DFT results

crystal, symmetry, method, transverse sound velocity vt of the polycrystalline aggregate [km/s], Debye temperature from elastic constants [K]
In4PSb3, Amm2, MACE-MPA-0 (machine-learned potential), 1.839, 190.0
CuAu-type In0.5Ga0.5P, -, MACE-MPA-0 (machine-learned potential), 2.901, 335.1
AgAu, No. 123, MACE-MPA-0 (machine-learned potential), 1.367, 175.5
HfZr5CN5, Cm, PET-MAD-S 1.6 (machine-learned potential), 4.183, 598.3
Sc2AlN3, No. 12, DFT-PBE, 5.936, 889.7
Sc3In2GaN6, No. 12, PET-OMAD-S (machine-learned potential), 4.041, 596.3
Mg3LiAu2, No. 164, MACE-MPA-0 (machine-learned potential), 1.924, 243.9
Cs2TeSe2, No. 36, MACE-MPA-0 (machine-learned potential), 1.152, 109.8
CoIr3, No. 221, DFT-r2SCAN, 3.239, 451.3
LaSn2Pb, P4/mmm, DFT-PBE, 1.699, 184.0
TaWCN, No. 8, PET-MAD-S 1.6 (machine-learned potential), 3.537, 529.0
SnGeSi4O12, C2, MACE-MPA-0 (machine-learned potential), 4.111, 593.3